r2SCAN predicts that SrAl4S7 (No. 31) (remark: without LO-TO splitting) has a top optical phonon of 552 cm-1.